Simulation summary

We ran MACE-MPA-0 (machine-learned potential) on $\mathrm{V_{Zr}}^{0}$ (next to 1 C and 5 N) in tetragonal Zr$_3$CN$_2$ in I4/mmm, tetragonal (pure-element reservoirs, 30-atom supercell) and found that its energy of formation is 4.21 eV. When a neutral P-on-Ga antisite (next to 3 As and 1 P) in Ga3PAs2 in Imm2 (30-atom cell, from the pure elements) is calculated with PBEsol, the energy of formation is 2.50 eV.